Task: estimate the PET-OMAD-S (machine-learned potential) result for a substitutional As impurity at the Te site (As_Te) (next to 2 Mo and 1 Re) in ReMoS2Te2 (Imm2) (site fraction 1/8).
Answer: substitution energy E_sub 0.67 eV

Q: What does PET-MAD-S 1.6 (machine-learned potential) give for Al2In3P3As2 (Cm)?
A: The aggregate shear-wave velocity VS is 2.796 km/s and the Debye temperature ΘD from the average sound velocity is 319.4 K.

Task: estimate the GGA-PBEsol result for TiZrHf2O8 (C222).
Answer: formation energy from the elements -3.48 eV per atom

Task: estimate the r2SCAN meta-GGA result for Zr2CN (P4/mmm).
Answer: bulk modulus B 248 GPa

Q: What does DFT-LDA give for the (110) surface plane of BC8 Ge (H-capped slab of thickness 7.4 Å)?
A: The ionization potential is 4.17 eV.

Q: What does HSE06@PBE give for the (001) surface plane of scheelite-type WPbO4 (film 9.2 angstroms in thickness)?
A: The ionization potential is 8.15 eV.

Q: What does PET-MAD-S 1.6 (machine-learned potential) give for the (010) surface plane of chalcostibite CuSbS2 (film 9.6 angstroms in thickness)?
A: The γ_surf is 0.34 J/m^2.

Task: estimate the DFT-LDA result for a sheet of HfTaSe4 (C2/m) (4 layers).
Answer: workfunction 4.97 eV